{"formula": "NH4La(C2O4)(SO4)·H2O", "sg": "P21/c", "xc": "r2SCAN+rVV10", "bulk modulus [GPa]": 45}
{"formula": "monoclinic intermetallic ScAu6In", "sg": "C2/m, no. 12", "xc": "r2SCAN", "bulk modulus [GPa]": 129}
{"formula": "orthorhombic copper platinum rhodium oxide CuPt2RhO6", "sg": "Cmmm, no. 65", "xc": "r2SCAN", "bulk modulus [GPa]": 211}
{"formula": "EuCu5In", "sg": "R-3m", "xc": "r2SCAN", "bulk modulus [GPa]": 97}
{"formula": "monoclinic titanium vanadium carbide TiV5C6", "sg": "C2/m, no. 12", "xc": "r2SCAN", "bulk modulus [GPa]": 311}
{"formula": "orthorhombic bismuthyl nitrate", "sg": "Aem2, no. 39", "xc": "r2SCAN+rVV10", "bulk modulus [GPa]": 41}
{"formula": "monoclinic strontium vanadium fluoride Sr2VF6", "sg": "P21/c, no. 14", "xc": "r2SCAN+U", "bulk modulus [GPa]": 41}
{"formula": "monoclinic strontium tin molybdenum oxide Sr2SnMoO6", "sg": "P21/c, no. 14", "xc": "r2SCAN", "bulk modulus [GPa]": 169}
{"formula": "monoclinic AlSeBr7", "sg": "Pc, no. 7", "xc": "r2SCAN+rVV10", "bulk modulus [GPa]": 12}
{"formula": "tetragonal intermetallic ScZrPd2", "sg": "P4/mmm, no. 123", "xc": "r2SCAN", "bulk modulus [GPa]": 130}
{"formula": "tetragonal lanthanum nickel silicide LaNi2Si2", "sg": "I4/mmm, no. 139", "xc": "r2SCAN", "bulk modulus [GPa]": 124}
{"formula": "tetragonal intermetallic MgAu7", "sg": "I4/mmm, no. 139", "xc": "r2SCAN", "bulk modulus [GPa]": 141}
{"formula": "cubic strontium zirconium ruthenium oxide Sr2ZrRuO6", "sg": "Fm-3m, no. 225", "xc": "r2SCAN", "bulk modulus [GPa]": 180}
{"formula": "tetragonal Y5BTe4", "sg": "I4, no. 79", "xc": "r2SCAN+rVV10", "bulk modulus [GPa]": 63}
{"formula": "cubic RhAsTe", "sg": "P213, no. 198", "xc": "r2SCAN", "bulk modulus [GPa]": 129}
{"formula": "Tl3PO4", "sg": "P63", "xc": "r2SCAN", "bulk modulus [GPa]": 14}
{"formula": "BaAg2As2", "sg": "P4/mmm", "xc": "r2SCAN", "bulk modulus [GPa]": 60}
{"formula": "orthorhombic hafnium copper silicide Hf4CuSi3", "sg": "Pmm2, no. 25", "xc": "r2SCAN", "bulk modulus [GPa]": 156}
{"formula": "rhombohedral intermetallic SrCa2MgAg4", "sg": "R-3m, no. 166", "xc": "r2SCAN", "bulk modulus [GPa]": 31}
{"formula": "rhombohedral ordered Hf0.25Zr0.75Ru", "sg": "R-3m, no. 166", "xc": "r2SCAN", "bulk modulus [GPa]": 196}
{"formula": "ternary skutterudite Ge3Ir2Se3", "sg": "R-3, no. 148", "xc": "r2SCAN", "bulk modulus [GPa]": 120}
{"formula": "triclinic BaV2(P2O7)2", "sg": "P-1, no. 2", "xc": "r2SCAN+U", "bulk modulus [GPa]": 56}
{"formula": "cubic cesium potassium mercury fluoride Cs4KHg3F12", "sg": "Im-3m, no. 229", "xc": "r2SCAN", "bulk modulus [GPa]": 44}
{"formula": "tetragonal intermetallic BaPtZn2Sn", "sg": "I4mm, no. 107", "xc": "r2SCAN", "bulk modulus [GPa]": 68}